DFT results

Au1 S2 Sb1 [P4mm], freestanding sheet, 3L; RPBE+D3 (remark: doubtful); vacuum work function 4.90 eV
NbMoSe4, Ga substituting for Nb in a sheet, 25% Ga; DFT (PBE); D(E) averaged from about 0.4 eV below to about 0.4 eV above EF 0.471 states/eV per atom
In4AlGa3S4Se4 [Pm]; PBE+rVV10L; theoretical E_gap 0.74 eV
Hf5 Sc1 (10-10) [P-62m], film 4.8 angstroms in thickness; DFT (PBE) (remark: doubtful: it includes the strain energy of another functional's geometry); surface energy γ 2.08 J m-2
Al2 As2 Ga1 P1 [Imm2]; DFT (PBE); unit-cell edge length a 4.003 Å; b 12.00 Å; cell parameter along the c axis 5.657 Å; density 3.721 g/cc; mean nearest-neighbour distance 2.418 Å; closest atom–atom distance 2.384 Å
Ba1 Cd1 F1 P1 (100) [P4/nmm], film 8.6 angstroms in thickness; HSE06@PBE; theoretical minimum direct band gap 1.818 eV
As1 Te1 Th1 [P4/nmm]; DFT (PBEsol); C33 126.4 GPa; C44 44.25 GPa; isotropic Poisson ratio (VRH) 0.292; longitudinal sound speed in the polycrystalline material 3.912 km/s; polycrystalline transverse sound velocity 2.120 km/s; elastic Debye temperature θD 236.5 K
3R-MoSe2 [R3m], sheet, 1 layer; rev-vdW-DF2; hole effective mass (harmonic mean over directions) 0.629 mₑ
Ga1 In1 Sb3 Sc1 [I4mm], Hg incorporated on the In sublattice, on 1 of 5 sublattice sites; r²SCAN+rVV10; substitution energy 0.58 eV
GeSi3C3Sn [P3m1], (11-20) surface, 6.7 Å film; PBE+D3; vacuum work function 4.37 eV
Zr2CSi [Pmc21]; DFT (PBEsol); formation energy -0.54 eV atom⁻¹
HfTaC2 [R-3m], (10-10) surface, 4.6 Å film; DFT (PBE); mean nearest-neighbour distance 2.094 Å; slab thickness between the outermost nuclei 3.538 Å; closest atom–atom distance 1.998 Å
Al4 N3 P1 [P3m1]; DFT (PBE); D(E) averaged from about 0.4 eV below to about 0.4 eV above EF 0.070 states/eV per atom
NiSi [Pmmn], Al substituting for Si, 1 in 16; DFT (r2SCAN); D(E) averaged from about 0.4 eV below to about 0.4 eV above EF 0.232 states/eV per atom
Mg3Al2S6 [Pnnm]; PBE0; theoretical E_gap 5.29 eV
In1 S2 Se2 Ta1 [Pm], freestanding sheet, 1-layer slab; PET-OMat-S+D3(BJ) (machine-learned potential); energy of cleavage 0.38 J m-2